DFT results

| formula | space group | system | functional | remark | result |
|---|---|---|---|---|---|
| Fe2Co5PtNi4 | P-1 | - | HSE06 | - | magnetic moment 1.66 μB/atom |
| stannite Cu2ZnGeS4 | I-42m | B substituting for Ge, 1 in 4 | WC | doubtful: it includes the strain energy of another functional's geometry | substitution energy 0.06 eV |